Simulation summary

* molybdenite (molybdenum disulfide) (P63/mmc, hexagonal), rhenium–carbon defect pair (ReMo–CS), 2H polytype, at the measured lattice, charge -1, Cs symmetry, local vibrational mode: the highest of 3, mainly a stretch of Re-C: HSE06 hybrid DFT ν_harm 649 1/cm
* hydroxylated α-Al2O3(0001), with 15.3 bridging OH per nm², reaction O-H* + (O)2Ti(OiPr)2* → (O)3Ti(OiPr)* + iPrOH (later ligand exchange; following O-H* + Ti(OiPr)4 → O-Ti(OiPr)3* + iPrOH and then O-H* + O-Ti(OiPr)3* → (O)2Ti(OiPr)2* + iPrOH; the grafted Ti is bonded to two O and one OH of the surface), 1.37 nm² cell: r²SCAN+rVV10 E_HOMO (slab, vs. vacuum, after reaction, any gas product removed) -5.73 eV, vacuum-referenced LUMO level of the slab after the step and desorption of any gaseous product -1.18 eV, Δμ_z per cell (z outward, surface after the step minus surface before, any gaseous product removed) 0.05 e Å
* 4H-silicon carbide, native carbon interstitial complexed with vanadium at the silicon position, 4H polytype, charge +3, Cs symmetry, local vibrational mode: the 3rd highest of 4, mostly of atoms other than the defect's C, in a phonon gap: r2SCAN meta-GGA (remark: its lab check passed, but had no case like this) Δω_harm (¹²C→¹³C at defect C) -0.8 1/cm, harmonic isotopic shift Δν relative to ¹²C on ¹³C labeling of a single site 1.41 Å from the C of the defect -14.5 1/cm
* wurtzite AlN (P63mc), Zr on Al's site next to interstitial H, charge +1, spin 1/2, about Cs symmetry, nucleus: Zr with 5 N at 2.04 to 2.90 Å and 1 H at 2.09 Å, part of the defect, 2.09 Å from the atom with the most spin: HSE06 hybrid DFT (remark: this charge is never the stable one) Voronoi atomic spin population ρ 0.019 electrons, s-orbital spin population in the atom's PAW sphere 0.001 electrons, PAW-sphere p spin population of the atom 0.007 electrons, integrated d spin density inside the atomic PAW sphere 0.008 electrons, f-projected spin magnetization within the atom's PAW sphere 0.003 electrons
* MgO (Fm-3m), N on O's site next to a vacancy of Mg, charge 0, spin 1/2, about Cs symmetry, nucleus: O with 1 N at 1.42 Å and 3 Mg at 1.99 to 2.29 Å, 1.42 Å from the atom with the most spin: DD-PBE0 on HSE06 geometries (remark: this charge is never the stable one) ¹⁷O isotropic hyperfine coupling constant -25.1 MHz, ¹⁷O anisotropic hfi parameter (A∥ − a)/2 -34.6 MHz, nuclear quadrupole coupling constant of ¹⁷O -13.1 MHz, Voronoi atomic spin population ρ 0.186 electrons
* galena (PbS) (Fm-3m), Gd on Pb's site: HSE06 hybrid DFT nearest-neighbor Gd-S distance (charge state +1) 2.81 Å, displacement of Gd from the lattice site in charge state +1 0.01 Å
* SnO2 (amorphous), reaction Sn-O + H2 → Sn-H + H-O of one molecule with one Sn-O bond, for the bond with the lowest-energy transition state found: r²SCAN+rVV10 (remark: barely checked against measurements; a learned potential made the glass; probably about 0.2 eV too low, to judge by coupled cluster on molecules; the search is unsure in glasses with a metal; reducing the cations instead may be far more favourable; the attacked bond doesn't fully break; the H passes by way of another atom) barrier to reaction from the molecule's energetically most favourable state beside the bond 0.14 eV
* reaction H2* → 2 H* on Si-terminated IrSi(011) (axes b < a < c) precovered with 15.3 Si per nm², simulation cell of 1.57 nm² in the surface plane: rev-vdW-DF2 (remark: the layer is metastable) breaking H–H bond length in the transition state 0.90 Å, transition-state imaginary-mode wavenumber with immobile slab atoms, sign dropped 469 1/cm, transition-state net Bader charge of the adsorbate -0.19 e, ZPE correction to E_a,fwd 0.00 eV
* Ge(110), with one F on each top Ge atom, etch step (*Ge)GeF3 + H(g) → *Ge• + GeHF3(g) (H• breaking the last Ge-Ge back bond; once the site has reacted with 2 F2), 1.36 nm² cell: rev-vdW-DF2//r²SCAN+rVV10 (remark: not checked against measurements; other bonds change too) energy of the separated products relative to the separated reactants -2.09 eV, E(adsorbed products) − E(separated reactants) -2.55 eV, product desorption energy 0.47 eV
* HBr(ads) → Br(ads) + H(ads) on Al3Ti(110) (Al termination) with 8.6 Br nm⁻² preadsorbed, simulation cell of 1.4 nm² in the surface plane: harmonic transition-state theory on r²SCAN+rVV10//rev-vdW-DF2 (remark: the same calculation in rev-vdW-DF2 missed its lab check on clean surfaces' barriers; the surface itself rearranges; the layer rearranges into a lower form than its reference; the layer has a lower arrangement that the search missed; counts from the reactant's rearranged layer; may include a further rebuilding of the surface) log10(k_f/s⁻¹) at 200 °C 1.8, log10(k_f/s⁻¹) at 300 °C 3.5, log10(k_f/s⁻¹) at 400 °C 4.6
* amorphous gallium zinc oxide with an atomic Ga:Zn ratio of 1:5, O atom (bonded to 1 Ga and 3 Zn; 3.39 Å from the defect) at interstitial H (charge -1; as a hydroxyl; nearest metals Zn at 2.2 Å, Zn at 2.3 Å, Zn at 2.3 Å, Zn at 2.4 Å and Zn at 2.5 Å): r2SCAN meta-GGA (remark: such values missed their lab check; a learned potential made the glass; it may ionize in a larger cell; metals trap two of the electrons, and in HSE06 such forms are almost never as stable as charge +1) C_Q(¹⁷O) 1.44 MHz, EFG tensor asymmetry 0.46
* N on O's site near the interface of amorphous Al2O3 on amorphous In3GaZn2O8, 2.4 Å into the amorphous In3GaZn2O8 from interface 1: r2SCAN meta-GGA (remark: one site in one model; a metastable level in HSE06; the glass itself may hold the carrier; includes a wider rearrangement of the stack; the same calculation in HSE06 missed its lab check) ε(+4/+3) − E_VBM, a-In3GaZn2O8 0.86 eV, ε(+3/+2) − E_VBM, a-In3GaZn2O8 1.07 eV, ε(+1/0) − E_VBM, a-In3GaZn2O8 0.38 eV
* Al2O3 on the cation-terminated (001) face of In0.5Ga0.5As, Al atom (bonded to 4 O at 1.75 to 1.80 Å; 2.0 Å from the defect's centre; 3.4 Å into the amorphous Al2O3 from the interface) at an O vacancy (charge +2; 1.7 Å into the amorphous Al2O3 from the interface) in a stack: HSE06 ΔSCF (remark: atoms' shifts narrowly missed their lab check; one small model of the interface; the alloy is an ordered stand-in; the frozen core made Al's shifts 12% off in test molecules) Al 2p binding energy shift relative to the average inside the defect-free amorphous Al2O3 1.05 eV
* an extra Ba atom in porous organosilicate glass (SiCOH) with two methyl groups to three Si, Fermi level at mid-gap: PBEsol on r²SCAN geometries (remark: not checked against measurements; the glass is a bond-switching model) preferred charge state 2 e
* an extra Pt atom in amorphous Ti38B25N37, relaxed from the largest voids, mean over sites: RPBE on r²SCAN geometries (remark: the same calculation in r2SCAN missed its lab check; a learned potential made the glass; other atoms move most in some hops; some hops don't start from their lowest state; single hops understate the barrier to diffusion) single-hop diffusion barrier, easiest hop 1.22 eV, solution energy at the saddle point of the lowest-barrier hop, relative to bulk Pt 1.80 eV
* monoclinic (P21/c) Hf0.5Zr0.5O2 with Mg on 6.25% of the cation sites and compensating vacancies on 3.12% of the O sites, clamped to the polar phase's (001) plane at -2% biaxial strain, in its own lowest orientation, one quasi-random Hf15Zr15Mg2O62 cell: r²SCAN+rVV10 (remark: not checked against measurements) energy relative to the polar orthorhombic Pca2_1 film -29.1 meV per formula unit